monoclinic BiYNa₂Te₂Se₂ in #10; LDA; harmonic average of the effective mass of holes over crystal directions: 0.596 mₑ